{"compound": "Tm₃Mn₃Ga₂Si", "space_group": "No. 189", "method": "r2SCAN meta-GGA", "bulk elastic modulus [GPa]": 80}
{"compound": "TiTaB", "space_group": "No. 63", "method": "r2SCAN meta-GGA", "average volume per atom [Å³ per atom]": 13}
{"compound": "La₁₀Ga₃Bi₃", "space_group": "No. 189", "method": "r2SCAN meta-GGA", "average interband contribution to Im(ε) in the 800–2500 nm range": 27}
{"compound": "Sr₃ZnPdO₆", "space_group": "No. 167", "method": "r2SCAN+SOC", "VB spin splitting [meV]": 0.00, "valence-band spin-splitting coefficient α [eV Å]": 0.00, "conduction band spin-splitting energy [meV]": 0.00, "linear spin-splitting coefficient of the conduction band [eV Å]": 0.00}
{"compound": "Y₃Fe₂Ni₄", "space_group": "No. 12", "method": "r2SCAN meta-GGA", "Y 4d PDOS at E_F (states/eV/Y atom)": 0.60, "Fe 3d PDOS at E_F (states/eV/Fe atom)": 0.77, "Ni 3d PDOS at E_F (states/eV/Ni atom)": 0.33}
{"compound": "HfPd₁₂Sn₃", "space_group": "No. 123", "method": "r2SCAN meta-GGA", "Hf 5d PDOS at E_F (states/eV/Hf atom)": 0.23, "Pd 4d PDOS at E_F (states/eV/Pd atom)": 0.10, "Sn 5s PDOS at E_F (states/eV/Sn atom)": 0.049, "Sn 5p PDOS at E_F (states/eV/Sn atom)": 0.29}
{"compound": "Sr₂PdGa₂", "space_group": "No. 12", "method": "r2SCAN meta-GGA", "real dielectric function ε_1(633 nm)": -8.1, "ε″(633 nm)": 14}
{"compound": "NbIrZn", "space_group": "No. 189", "method": "r2SCAN meta-GGA", "absolute value of eQV_zz/h at the zinc nucleus [MHz]": 9.20, "highest Zn NQR frequency [MHz]": 2.57}
{"compound": "HfZrCSb", "space_group": "No. 187", "method": "r2SCAN meta-GGA", "D(E_F) [per eV per atom]": 0.46}
{"compound": "EuBe₁₃", "space_group": "No. 226", "method": "r2SCAN meta-GGA", "Im ε_inter at ħω = 0.5 eV": 61, "Im ε_inter at ħω = 0.75 eV": 39, "Im ε_inter at ħω = 1 eV": 28, "Im ε_inter at ħω = 1.25 eV": 32, "Im ε_inter at ħω = 1.5 eV": 25, "Im ε_inter at ħω = 2 eV": 18}
{"compound": "YAuGa₃", "space_group": "No. 119", "method": "r2SCAN meta-GGA", "Y 4d PDOS at E_F (states/eV/Y atom)": 0.36, "Au 5d PDOS at E_F (states/eV/Au atom)": 0.057, "Ga 4s PDOS at E_F (states/eV/Ga atom)": 0.015, "Ga 4p PDOS at E_F (states/eV/Ga atom)": 0.12}
{"compound": "NaRaPS₄", "space_group": "No. 11", "method": "HSE06 hybrid DFT", "theoretical VBM–CBM gap [eV]": 3.5}